compound; symmetry; case; functional; remark; result
N2 S1 Se2 Y4; C2/m; electron carriers; r²SCAN+SOC; -; "thermoelectric power (TEP) at 900 K with doping of 1e+18 per cubic centimetre -680 μV K⁻¹; thermoelectric power (TEP) at 900 K with doping of 1e+19 per cubic centimetre -482 μV K⁻¹; thermoelectric power (TEP) at 900 K with doping of 1e+20 per cubic centimetre -283 μV K⁻¹; thermoelectric power (TEP) at 900 K with doping of 1e+21 per cubic centimetre -87 μV K⁻¹"
Br4 Cs2 I2 Pd1; I4/mmm; mobile holes (h⁺); r²SCAN+SOC; The undoped crystal's own electrons and holes change the coefficient by 10 μV/K or more up to 10¹⁹ per cm³ at 600 K and up to 10²⁰ at 900 K, and the second set's often at heavier doping and lower temperature too. Those values, of which some even have their sign reversed, hang on the gap, and on giving electrons and holes the same relaxation time. r2SCAN usually makes a gap too narrow. HSE06 gives these bands a gap of 1.02 eV; "thermoelectric power (TEP) at 900 K with doping of 1e+18 per cubic centimetre -306 μV K⁻¹; thermoelectric power (TEP) at 900 K with doping of 1e+19 per cubic centimetre -207 μV K⁻¹; thermoelectric power (TEP) at 900 K with doping of 1e+20 per cubic centimetre 262 μV K⁻¹; thermoelectric power (TEP) at 900 K with doping of 1e+21 per cubic centimetre 138 μV K⁻¹"
Sn2IF3; Cmcm; holes; r²SCAN+SOC; -; "thermoelectric power (TEP) at 900 K with doping of 1e+18 per cubic centimetre 704 μV K⁻¹; thermoelectric power (TEP) at 900 K with doping of 1e+19 per cubic centimetre 506 μV K⁻¹; thermoelectric power (TEP) at 900 K with doping of 1e+20 per cubic centimetre 318 μV K⁻¹; thermoelectric power (TEP) at 900 K with doping of 1e+21 per cubic centimetre 169 μV K⁻¹"
Al1 Cd1 Cu1 Te3; Cm; mobile holes (h⁺); r²SCAN+SOC; The undoped crystal's own electrons and holes change the coefficient by 10 μV/K or more up to 10¹⁸ per cm³ at 900 K, and the second set's often at heavier doping and lower temperature too. Those values hang on the gap, and on giving electrons and holes the same relaxation time. r2SCAN usually makes a gap too narrow. HSE06 gives these bands a gap of 1.36 eV; "thermoelectric power (TEP) at 900 K with doping of 1e+18 per cubic centimetre 581 μV K⁻¹; thermoelectric power (TEP) at 900 K with doping of 1e+19 per cubic centimetre 428 μV K⁻¹; thermoelectric power (TEP) at 900 K with doping of 1e+20 per cubic centimetre 240 μV K⁻¹; thermoelectric power (TEP) at 900 K with doping of 1e+21 per cubic centimetre 88 μV K⁻¹"
Ag1 Pb1 Sm1; P63mc; mobile holes (h⁺); hybrid DFT (HSE06); -; "thermoelectric power (TEP) at 900 K with doping of 1e+18 per cubic centimetre -28 μV K⁻¹; thermoelectric power (TEP) at 900 K with doping of 1e+19 per cubic centimetre -28 μV K⁻¹; thermoelectric power (TEP) at 900 K with doping of 1e+20 per cubic centimetre -24 μV K⁻¹; thermoelectric power (TEP) at 900 K with doping of 1e+21 per cubic centimetre 24 μV K⁻¹"
geikielite (magnesium metatitanate); R-3; mobile holes (h⁺); HSE06+SOC; -; "thermoelectric power (TEP) at 900 K with doping of 1e+18 per cubic centimetre 899 μV K⁻¹; thermoelectric power (TEP) at 900 K with doping of 1e+19 per cubic centimetre 701 μV K⁻¹; thermoelectric power (TEP) at 900 K with doping of 1e+20 per cubic centimetre 502 μV K⁻¹; thermoelectric power (TEP) at 900 K with doping of 1e+21 per cubic centimetre 304 μV K⁻¹"
O11 Sn4 Sr4; P1; mobile holes (h⁺); r²SCAN+SOC; -; "thermoelectric power (TEP) at 900 K with doping of 1e+18 per cubic centimetre 648 μV K⁻¹; thermoelectric power (TEP) at 900 K with doping of 1e+19 per cubic centimetre 451 μV K⁻¹; thermoelectric power (TEP) at 900 K with doping of 1e+20 per cubic centimetre 254 μV K⁻¹; thermoelectric power (TEP) at 900 K with doping of 1e+21 per cubic centimetre 75 μV K⁻¹"
Ag2 Se4 Si1 Zn1; I-4; electron carriers; r²SCAN+SOC; -; "thermoelectric power (TEP) at 900 K with doping of 1e+18 per cubic centimetre -393 μV K⁻¹; thermoelectric power (TEP) at 900 K with doping of 1e+19 per cubic centimetre -206 μV K⁻¹; thermoelectric power (TEP) at 900 K with doping of 1e+20 per cubic centimetre -73 μV K⁻¹"
Ag2 Cd1 Se2 Si1 Te2; C2; mobile holes (h⁺); r²SCAN+SOC; The undoped crystal's own electrons and holes change the coefficient by 10 μV/K or more up to 10¹⁹ per cm³ at 900 K, and the second set's often at heavier doping and lower temperature too. Those values hang on the gap, and on giving electrons and holes the same relaxation time. r2SCAN usually makes a gap too narrow. HSE06 gives these bands a gap of 1.18 eV; "thermoelectric power (TEP) at 900 K with doping of 1e+18 per cubic centimetre 213 μV K⁻¹; thermoelectric power (TEP) at 900 K with doping of 1e+19 per cubic centimetre 516 μV K⁻¹; thermoelectric power (TEP) at 900 K with doping of 1e+20 per cubic centimetre 330 μV K⁻¹; thermoelectric power (TEP) at 900 K with doping of 1e+21 per cubic centimetre 147 μV K⁻¹"
Ag2 Ge1 Si1 Te4; Fmm2; mobile holes (h⁺); r²SCAN+SOC; The undoped crystal's own electrons and holes change the coefficient by 10 μV/K or more up to 10¹⁸ per cm³ at 300 K, up to 10¹⁹ at 600 K and up to 10²⁰ at 900 K, and the second set's often at heavier doping and lower temperature too. Those values, of which some even have their sign reversed, hang on the gap, and on giving electrons and holes the same relaxation time. r2SCAN usually makes a gap too narrow. HSE06 gives these bands a gap of 0.41 eV; "thermoelectric power (TEP) at 900 K with doping of 1e+18 per cubic centimetre -31 μV K⁻¹; thermoelectric power (TEP) at 900 K with doping of 1e+19 per cubic centimetre 20 μV K⁻¹; thermoelectric power (TEP) at 900 K with doping of 1e+20 per cubic centimetre 207 μV K⁻¹; thermoelectric power (TEP) at 900 K with doping of 1e+21 per cubic centimetre 118 μV K⁻¹"
Ag1 As1 Ca1; P-62m; mobile holes (h⁺); r²SCAN+SOC; The undoped crystal's own electrons and holes change the coefficient by 10 μV/K or more up to 10¹⁸ per cm³ at 300 K, up to 10¹⁹ at 600 K and up to 10¹⁹ at 900 K, and the second set's often at heavier doping and lower temperature too. Those values hang on the gap, and on giving electrons and holes the same relaxation time. r2SCAN usually makes a gap too narrow. HSE06 gives these bands a gap of 0.07 eV; "thermoelectric power (TEP) at 900 K with doping of 1e+18 per cubic centimetre 31 μV K⁻¹; thermoelectric power (TEP) at 900 K with doping of 1e+19 per cubic centimetre 70 μV K⁻¹; thermoelectric power (TEP) at 900 K with doping of 1e+20 per cubic centimetre 96 μV K⁻¹"
In1 Sc1 Se3; Cmc21; electron carriers; r²SCAN+SOC; The undoped crystal's own electrons and holes change the coefficient by 10 μV/K or more up to 10¹⁸ per cm³ at 900 K, and the second set's often at heavier doping and lower temperature too. Those values hang on the gap, and on giving electrons and holes the same relaxation time. r2SCAN usually makes a gap too narrow. HSE06 gives these bands a gap of 1.29 eV; "thermoelectric power (TEP) at 900 K with doping of 1e+18 per cubic centimetre -432 μV K⁻¹; thermoelectric power (TEP) at 900 K with doping of 1e+19 per cubic centimetre -448 μV K⁻¹; thermoelectric power (TEP) at 900 K with doping of 1e+20 per cubic centimetre -255 μV K⁻¹; thermoelectric power (TEP) at 900 K with doping of 1e+21 per cubic centimetre -78 μV K⁻¹"
cesium iodate (CsIO3); R3m; mobile holes (h⁺); HSE06+SOC; -; "thermoelectric power (TEP) at 900 K with doping of 1e+18 per cubic centimetre 654 μV K⁻¹; thermoelectric power (TEP) at 900 K with doping of 1e+19 per cubic centimetre 457 μV K⁻¹; thermoelectric power (TEP) at 900 K with doping of 1e+20 per cubic centimetre 264 μV K⁻¹; thermoelectric power (TEP) at 900 K with doping of 1e+21 per cubic centimetre 111 μV K⁻¹"
cubic double perovskite Ba2CaMoO6; -; mobile holes (h⁺); HSE06+SOC; -; "thermoelectric power (TEP) at 900 K with doping of 1e+18 per cubic centimetre 854 μV K⁻¹; thermoelectric power (TEP) at 900 K with doping of 1e+19 per cubic centimetre 655 μV K⁻¹; thermoelectric power (TEP) at 900 K with doping of 1e+20 per cubic centimetre 457 μV K⁻¹; thermoelectric power (TEP) at 900 K with doping of 1e+21 per cubic centimetre 258 μV K⁻¹"
hexagonal perovskite rubidium magnesium hydride; -; electron carriers; r²SCAN+SOC; -; "thermoelectric power (TEP) at 900 K with doping of 1e+18 per cubic centimetre -520 μV K⁻¹; thermoelectric power (TEP) at 900 K with doping of 1e+19 per cubic centimetre -323 μV K⁻¹; thermoelectric power (TEP) at 900 K with doping of 1e+20 per cubic centimetre -142 μV K⁻¹"
CdI2-type silicon disulfide; -; mobile holes (h⁺); r²SCAN+SOC; -; "thermoelectric power (TEP) at 900 K with doping of 1e+18 per cubic centimetre 816 μV K⁻¹; thermoelectric power (TEP) at 900 K with doping of 1e+19 per cubic centimetre 619 μV K⁻¹; thermoelectric power (TEP) at 900 K with doping of 1e+20 per cubic centimetre 421 μV K⁻¹; thermoelectric power (TEP) at 900 K with doping of 1e+21 per cubic centimetre 227 μV K⁻¹"
Al1 Cu2 In1 Se4; I-42m; mobile holes (h⁺); r²SCAN+SOC; The undoped crystal's own electrons and holes change the coefficient by 10 μV/K or more up to 10¹⁹ per cm³ at 600 K and up to 10¹⁹ at 900 K, and the second set's often at heavier doping and lower temperature too. Those values, of which some even have their sign reversed, hang on the gap, and on giving electrons and holes the same relaxation time. r2SCAN usually makes a gap too narrow. HSE06 gives these bands a gap of 1.14 eV; "thermoelectric power (TEP) at 900 K with doping of 1e+18 per cubic centimetre -134 μV K⁻¹; thermoelectric power (TEP) at 900 K with doping of 1e+19 per cubic centimetre 209 μV K⁻¹; thermoelectric power (TEP) at 900 K with doping of 1e+20 per cubic centimetre 348 μV K⁻¹; thermoelectric power (TEP) at 900 K with doping of 1e+21 per cubic centimetre 178 μV K⁻¹"
tricalcium disilicate (Ca3Si2O7); Ima2; electron carriers; HSE06+SOC; -; "thermoelectric power (TEP) at 900 K with doping of 1e+18 per cubic centimetre -546 μV K⁻¹; thermoelectric power (TEP) at 900 K with doping of 1e+19 per cubic centimetre -350 μV K⁻¹; thermoelectric power (TEP) at 900 K with doping of 1e+20 per cubic centimetre -164 μV K⁻¹"
Ba2 Bi4 Ca3; P21/c; electron carriers; r²SCAN+SOC; The undoped crystal's own electrons and holes change the coefficient by 10 μV/K or more up to 10¹⁸ per cm³ at 300 K, up to 10²⁰ at 600 K and up to 10²⁰ at 900 K, and the second set's often at heavier doping and lower temperature too. Those values, of which some even have their sign reversed, hang on the gap, and on giving electrons and holes the same relaxation time. r2SCAN usually makes a gap too narrow. HSE06 gives these bands a gap of 0.31 eV; "thermoelectric power (TEP) at 900 K with doping of 1e+18 per cubic centimetre 110 μV K⁻¹; thermoelectric power (TEP) at 900 K with doping of 1e+19 per cubic centimetre 100 μV K⁻¹; thermoelectric power (TEP) at 900 K with doping of 1e+20 per cubic centimetre -25 μV K⁻¹; thermoelectric power (TEP) at 900 K with doping of 1e+21 per cubic centimetre -144 μV K⁻¹"
CaMg5Se6; C2/m; holes; r²SCAN+SOC; -; "thermoelectric power (TEP) at 900 K with doping of 1e+18 per cubic centimetre 700 μV K⁻¹; thermoelectric power (TEP) at 900 K with doping of 1e+19 per cubic centimetre 502 μV K⁻¹; thermoelectric power (TEP) at 900 K with doping of 1e+20 per cubic centimetre 307 μV K⁻¹; thermoelectric power (TEP) at 900 K with doping of 1e+21 per cubic centimetre 138 μV K⁻¹"
Ba1 F1 Se2 Y1; P4/mmm; electron carriers; HSE06+SOC; -; "thermoelectric power (TEP) at 900 K with doping of 1e+18 per cubic centimetre -542 μV K⁻¹; thermoelectric power (TEP) at 900 K with doping of 1e+19 per cubic centimetre -346 μV K⁻¹; thermoelectric power (TEP) at 900 K with doping of 1e+20 per cubic centimetre -168 μV K⁻¹"
clinopyroxene zinc metasilicate; C2/c; mobile holes (h⁺); HSE06+SOC; -; "thermoelectric power (TEP) at 900 K with doping of 1e+18 per cubic centimetre 864 μV K⁻¹; thermoelectric power (TEP) at 900 K with doping of 1e+19 per cubic centimetre 666 μV K⁻¹; thermoelectric power (TEP) at 900 K with doping of 1e+20 per cubic centimetre 468 μV K⁻¹; thermoelectric power (TEP) at 900 K with doping of 1e+21 per cubic centimetre 272 μV K⁻¹"
Cd2 P3 Sb1 Sn2; C2; mobile holes (h⁺); r²SCAN+SOC; The undoped crystal's own electrons and holes change the coefficient by 10 μV/K or more up to 10¹⁸ per cm³ at 600 K and up to 10¹⁹ at 900 K, and the second set's often at heavier doping and lower temperature too. Those values, of which some even have their sign reversed, hang on the gap, and on giving electrons and holes the same relaxation time. r2SCAN usually makes a gap too narrow. HSE06 gives these bands a gap of 0.79 eV; "thermoelectric power (TEP) at 900 K with doping of 1e+18 per cubic centimetre -40 μV K⁻¹; thermoelectric power (TEP) at 900 K with doping of 1e+19 per cubic centimetre 410 μV K⁻¹; thermoelectric power (TEP) at 900 K with doping of 1e+20 per cubic centimetre 271 μV K⁻¹; thermoelectric power (TEP) at 900 K with doping of 1e+21 per cubic centimetre 122 μV K⁻¹"
Ba1 In2 O14 P4; C2/c; mobile holes (h⁺); HSE06+SOC; The holes are so heavy that they may hop rather than move in bands, which the calculation assumes; "thermoelectric power (TEP) at 900 K with doping of 1e+18 per cubic centimetre 790 μV K⁻¹; thermoelectric power (TEP) at 900 K with doping of 1e+19 per cubic centimetre 592 μV K⁻¹; thermoelectric power (TEP) at 900 K with doping of 1e+20 per cubic centimetre 393 μV K⁻¹; thermoelectric power (TEP) at 900 K with doping of 1e+21 per cubic centimetre 193 μV K⁻¹"